{"compound": "Sr5Al2Sb6", "space_group": "Pnma", "system": "121Sb Mössbauer spectrum", "method": "r2SCAN+rVV10", "mean isomer shift against InSb [mm/s]": 0.79}
{"compound": "Ca2MgSb2", "space_group": "#14", "system": "Mössbauer signal from 121Sb nuclei", "method": "r2SCAN+rVV10", "mean isomer shift against InSb [mm/s]": 1.46}